- ordered In₀.₂Al₀.₈P₀.₆As₀.₄ [Imm2], biaxial ε∥ = -3.6%, (001) plane: DFT-PBEsol theoretical E_gap 1.08 eV